Task: estimate the RPBE result for cubic Li₂NiSi in F4̄3m (compare: mixture).
Answer: GGA-RPBE atomic volume 12.00 A^3/atom and formation energy computed using the RPBE functional -0.335 eV/atom